TiCoNiCu, (110)-oriented film, ≈8 Å thick, Cu → Al substitution at the outermost Cu sites
functional: DFT (r2SCAN)
near-Fermi-level density of states (DOS, window half-width ≈ 0.2 eV): 0.443 states/eV per atom